Calculations on osmium incorporated on the indium sublattice (Os_In) in bixbyite In2O3 [Ia-3] (charge state +3, S = 1, In site with 6 O neighbors at 2.19 Å on average, approximate C2 symmetry) with PBEsol on HSE06 geometries yield a N↑ − N↓ summed over all In atoms of 0.08 electrons, a N↑ − N↓ summed over all O atoms of 0.79 electrons and a N↑ − N↓ summed over all Os atoms of 1.13 electrons.
With r2SCAN on HSE06 geometries, we obtain for In on P's site in zinc-blende InP [F-43m] (charge -1, spin 1/2, about Cs symmetry) a N↑ − N↓ summed over all In atoms of 0.62 electrons and a N↑ − N↓ summed over all P atoms of 0.38 electrons.